First-principles data

Formula & System & Theory & Remark & Result \\
\hline
ferroelectric orthorhombic (Pca2_1) Hf₀.₅Zr₀.₅O₂(001) sandwiched between short-circuited Co-terminated CoSi₂(001) electrodes & 8 cation layers thick, ordered alloy, fluorite-type CoSi₂ strained to match the film, abrupt interfaces, single domain, polarization referenced to cubic fluorite & PBEsol in Quantum ESPRESSO on r2SCAN+rVV10 geometries & the same calculation in HSE06 missed its lab check; the electrode is strained by up to 5.1% & Schottky barrier for electrons ΦBn (P away from the contact) 1.23 eV; Schottky barrier for electrons ΦBn (P toward the contact) 2.71 eV; depth of the valence-band maximum below the electrode Fermi level (P toward the interface) 1.35 eV \\
wurtzite AlN(0001) sandwiched between short-circuited Ru(0001) electrodes & 8 cation planes thick, hcp Ru strained to fit the film, abrupt single-domain model, with 2/3 N added for each outermost cation at its top interface, polarized toward the top interface & RPBE on r2SCAN+rVV10 geometries & the same calculation in HSE06 missed its lab check & Schottky barrier for electrons ΦBn (P away from the contact) 2.67 eV; Schottky barrier for electrons ΦBn (P toward the contact) 2.61 eV; depth of the valence-band maximum below the electrode Fermi level (P away from the interface) 1.67 eV; depth of the valence-band maximum below the electrode Fermi level (P toward the interface) 1.73 eV \\
orthorhombic (Pca2_1) HfO₂(001) ferroelectric capacitor with W(110) electrodes at zero bias & 8 cation planes thick, bcc W strained to fit the film, abrupt single-domain model, polarization counted from cubic fluorite, with 1/2 N added for each outermost cation at its top interface, polarized toward the top interface & r2SCAN+rVV10 & the same calculation in HSE06 missed its lab check & Schottky barrier for electrons ΦBn (P away from the contact) 1.80 eV; Schottky barrier for electrons ΦBn (P toward the contact) 1.98 eV; depth of the valence-band maximum below the electrode Fermi level (P away from the interface) 3.18 eV; depth of the valence-band maximum below the electrode Fermi level (P toward the interface) 3.00 eV \\
metal-ferroelectric-metal stack of (111)-oriented Pca2_1 Hf₀.₅Zr₀.₅O₂ and Pt(111) electrodes at zero bias & 6 cation planes thick, ordered alloy, fcc Pt strained to fit the film, abrupt single-domain model, polarization counted from cubic fluorite, with 1/2 O added and 1/2 H added for each outermost cation at its top interface, polarized away from the top interface & TASK on r2SCAN+rVV10 geometries & the same calculation in HSE06 missed its lab check; an electrode reconstructed & Schottky barrier for electrons ΦBn (P away from the contact) 3.48 eV; Schottky barrier for electrons ΦBn (P toward the contact) 2.81 eV; depth of the valence-band maximum below the electrode Fermi level (P away from the interface) 1.83 eV; depth of the valence-band maximum below the electrode Fermi level (P toward the interface) 2.50 eV \\
short-circuited Pt(111)/wurtzite AlN(0001)/Pt(111) capacitor & 8 cation planes thick, fcc Pt strained to fit the film, abrupt single-domain model, with 2/3 N added for each outermost cation at its top interface, polarized toward the top interface & PBEsol with a finer k-mesh on r2SCAN+rVV10 geometries & the same calculation in HSE06 missed its lab check; an electrode reconstructed & Schottky barrier for electrons ΦBn (P away from the contact) 2.99 eV; Schottky barrier for electrons ΦBn (P toward the contact) 2.77 eV; depth of the valence-band maximum below the electrode Fermi level (P away from the interface) 1.22 eV; depth of the valence-band maximum below the electrode Fermi level (P toward the interface) 1.44 eV \\
orthorhombic (Pca2_1) ZrO₂(111) ferroelectric capacitor with Ru(0001) electrodes at zero bias & 6 cation planes thick, hcp Ru strained to fit the film, abrupt single-domain model, polarization counted from cubic fluorite, with 1/2 O removed for each outermost cation at its top interface, polarized toward the top interface & TASK on r2SCAN+rVV10 geometries & the same calculation in HSE06 missed its lab check & Schottky barrier for electrons ΦBn (P away from the contact) 1.88 eV; Schottky barrier for electrons ΦBn (P toward the contact) 1.74 eV; depth of the valence-band maximum below the electrode Fermi level (P away from the interface) 3.21 eV; depth of the valence-band maximum below the electrode Fermi level (P toward the interface) 3.36 eV \\
short-circuited Mo(110)/wurtzite Al₀.₆₇Sc₀.₃₃N(0001)/Mo(110) capacitor & 8 cation planes thick, ordered alloy with zigzag chains of the rarer cation, bcc Mo strained to fit the film, single domain, with Si in place of all the outermost cations at its top interface, polarized toward the top interface & PBEsol with a finer k-mesh on r2SCAN+rVV10 geometries & the same calculation in HSE06 missed its lab check & Schottky barrier for electrons ΦBn (P away from the contact) 0.80 eV; Schottky barrier for electrons ΦBn (P toward the contact) 1.72 eV; depth of the valence-band maximum below the electrode Fermi level (P away from the interface) 2.09 eV; depth of the valence-band maximum below the electrode Fermi level (P toward the interface) 1.17 eV \\
ferroelectric o-phase (Pca21) Hf₀.₅Zr₀.₅O₂ (001) layer between two grounded Ti-terminated TiN (111) contacts & thickness 8 cation planes, ordered alloy, rock-salt TiN strained to the film's in-plane lattice, abrupt single-domain, P relative to the cubic fluorite reference, Al in place of the metal of the top interface's first electrode plane, P oriented away from the top interface & RPBE on r2SCAN+rVV10 geometries & the same calculation in HSE06 missed its lab check; the film became distorted at an interface & Schottky barrier for electrons ΦBn (P away from the contact) 0.71 eV; Schottky barrier for electrons ΦBn (P toward the contact) 0.31 eV; depth of the valence-band maximum below the electrode Fermi level (P away from the interface) 3.41 eV; depth of the valence-band maximum below the electrode Fermi level (P toward the interface) 3.81 eV \\
orthorhombic (Pca2_1) Hf₀.₅Zr₀.₅O₂(111) ferroelectric capacitor with Ru(0001) electrodes at zero bias & film 6 cation planes thick, ordered alloying, hcp Ru at the film's in-plane lattice constant, sharp monodomain, cubic fluorite reference for P, Nb monolayer substituting the top electrode's film-side first plane, polarization pointing from the top interface toward the bottom & RPBE on r2SCAN+rVV10 geometries & the same calculation in HSE06 missed its lab check & Schottky barrier for electrons ΦBn (P away from the contact) 0.84 eV; Schottky barrier for electrons ΦBn (P toward the contact) 1.80 eV; depth of the valence-band maximum below the electrode Fermi level (P away from the interface) 3.31 eV; depth of the valence-band maximum below the electrode Fermi level (P toward the interface) 2.35 eV \\
short-circuited Pt(111)/wurtzite Al₀.₆₇Sc₀.₃₃N(0001)/Pt(111) capacitor & N = 8 cation planes, ordered alloy, minority cation in zigzag chains, fcc Pt strained to the film, abrupt monodomain model, Nb monolayer substituted for the interfacial electrode plane at the top, polarization directed at the top interface & HSE06 band edges on the r2SCAN+rVV10 line-up & this method missed its lab check; an electrode reconstructed & Schottky barrier for electrons ΦBn (P away from the contact) 2.18 eV; Schottky barrier for electrons ΦBn (P toward the contact) 2.02 eV; depth of the valence-band maximum below the electrode Fermi level (P away from the interface) 2.00 eV; depth of the valence-band maximum below the electrode Fermi level (P toward the interface) 2.15 eV \\
shorted PbZr₀.₅Ti₀.₅O₃-based FeCAP (P4mm phase, (001) orientation) with Rh(001) electrodes & 16 cation planes thick, ending in (Zr,Ti)O2 below and PbO above, ordered alloy, fcc Rh strained to fit the film, single domain, polarized toward the top interface & PBEsol on r2SCAN+rVV10 geometries & the same calculation in HSE06 missed its lab check; the electrode is strained by up to 6.0% & Schottky barrier for electrons ΦBn (P away from the contact) 1.25 eV; Schottky barrier for electrons ΦBn (P toward the contact) 1.03 eV; depth of the valence-band maximum below the electrode Fermi level (P away from the interface) 1.15 eV; depth of the valence-band maximum below the electrode Fermi level (P toward the interface) 1.36 eV \\
short-circuited W(110)/wurtzite Al₀.₆₇Sc₀.₃₃N(0001)/W(110) capacitor & 8 cation planes thick, ordered alloy with zigzag chains of the rarer cation, bcc W strained to fit the film, abrupt single-domain model, with 1/3 N removed for each outermost cation at its top interface, polarized toward the top interface & PBEsol with a finer k-mesh on r2SCAN+rVV10 geometries & the same calculation in HSE06 missed its lab check & Schottky barrier for electrons ΦBn (P away from the contact) 0.76 eV; Schottky barrier for electrons ΦBn (P toward the contact) 0.90 eV; depth of the valence-band maximum below the electrode Fermi level (P away from the interface) 2.08 eV; depth of the valence-band maximum below the electrode Fermi level (P toward the interface) 1.94 eV \\